Q: What does r2SCAN on HSE06 geometries give for Mg on Hf's site next to W on Hf's site in monoclinic HfO2 (P21/c) (charge +1, spin 1/2, about C1 symmetry, nucleus: Mg with 7 O at 2.01 to 2.41 Å, part of the defect, 2.16 Å from the atom with the most spin) (remark: this charge is never the stable one; the isotropic part lacks core polarization)?
A: The ²⁵Mg isotropic hyperfine coupling constant is 2.18 MHz and the ²⁵Mg axial hyperfine parameter b (A∥ = a + 2b) is -0.20 MHz.

Q: What does HSE06 hybrid DFT give for a nearest-neighbor Na_Mg–Na_Mg pair in rock-salt MgO (charge -1, spin 1/2, about C2v symmetry, nucleus: Mg with 6 O at 2.07 to 2.19 Å, 4.49 Å from the atom with the most spin, mean of 2 alike) (remark: HSE06, which gave the structure, may spread the hole too far; the isotropic part lacks core polarization)?
A: The ²⁵Mg isotropic hyperfine coupling constant is 1.01 MHz and the ²⁵Mg axial hyperfine parameter b (A∥ = a + 2b) is -0.20 MHz.

Task: estimate the DD-PBE0 on HSE06 geometries result for a nearest-neighbor Ti_Si–Mg_Si pair in 4H-SiC (4H polytype, charge -1, spin 1/2, on the quasi-cubic site of Si and the quasi-cubic site of Si, about C1 symmetry, nucleus: Mg with 4 C at 2.07 to 2.18 Å, part of the defect, 2.18 Å from the atom with the most spin) (remark: the isotropic part lacks core polarization).
Answer: ²⁵Mg isotropic hyperfine coupling constant 4.87 MHz and ²⁵Mg axial hyperfine parameter b (A∥ = a + 2b) -3.11 MHz

Q: What does HSE06 hybrid DFT give for a nearest-neighbor Si_B–Mg_B pair in cubic B1 N1 (F-43m, cubic) (charge +1, spin 1/2, about Cs symmetry, nucleus: Mg with 4 N at 1.82 to 1.85 Å, part of the defect, 1.84 Å from the atom with the most spin) (remark: the isotropic part lacks core polarization)?
A: The ²⁵Mg isotropic hyperfine coupling constant is 4.24 MHz and the ²⁵Mg axial hyperfine parameter b (A∥ = a + 2b) is -4.10 MHz.